Calculated properties

| crystal | case | theory | remark | calculated mean energy of the lowest impurity band in the gap (above the valence band edge) [eV] | calculated bottom of the lowest impurity band in the gap (above the valence band edge) [eV] | calculated top of the lowest impurity band in the gap (above the valence band edge) [eV] | filling of the lowest impurity band in the gap [%] | share on Ce of the lowest impurity band in the gap [%] | share on Ce's neighbors of the lowest impurity band in the gap [%] |
|---|---|---|---|---|---|---|---|---|---|
| rutile GeO2 (P42/mnm) with Ce on 4.17% of the Ge sites (1.5×10²¹ cm⁻³) | periodic array of neutral dopants, at the undoped r2SCAN lattice, site symmetry mmm, no spin-orbit coupling | LAK on r²SCAN geometries | not checked against measurements; another form is close in energy, and other methods may prefer it | 2.68 | 2.68 | 2.68 | 0.0 | 99 | 0.0 |